Computed values

the reaction SiHCl3* → SiCl3* + H* on Si-terminated tetragonal MoSi2(112) | rev-vdW-DF2 (remark: this method missed its lab check) | barrier height from the adsorbed reactant to the transition state 0.50 eV | E$_{a}$,app (from the gas-phase reactant) 0.10 eV
carbon-depositing step CNH$_{2}$* → NH$_{2}$* + C* on the (10$\bar{1}$5) face of ruthenium | r²SCAN+rVV10//rev-vdW-DF2 (remark: the same calculation in rev-vdW-DF2 missed its lab check) | barrier height from the adsorbed reactant to the transition state 1.02 eV